Calculated properties

## BaSn5 (P6/mmm)
r²SCAN results
density: 6.65 g/cm³
energy above competing phases: 69 meV/atom
cohesive energy: 3.34 eV/atom
states at Fermi level: 0.48 per eV per atom

## L21 Cu2ZrIn
PBE results
density: 8.28 g/cm³
energy above competing phases: -36 meV/atom
cohesive energy: 4.13 eV/atom
states at Fermi level: 0.35 per eV per atom